Simulation summary

[r²SCAN+D3(BJ)] Zr2TaS5Te in Cm, +0.5% biaxial strain in the (001) plane: longest Te–neighbour distance in the first coordination sphere = 2.899 Å, out-of-plane strain ε⊥ for the (001) orientation = -0.287 %